DFT results

C$_{4}$Ca$_{2}$N$_{4}$S$_{3}$Se (P1); BLYP (remark: doubtful: it includes the strain energy of another functional's geometry); energy of mixing from CaC2N2S2 and CaC2N2Se2 in the C2/c structure: 0.722 meV/atom
C$_{4}$Ca$_{2}$N$_{4}$SSe$_{3}$ (P1); MACE-MPA-0+D3(BJ) (machine-learned potential) (remark: doubtful: the cell and its end members may not have kept one structure); energy of mixing from CaC2N2S2 and CaC2N2Se2 in the C2/c structure: 2.238 meV/atom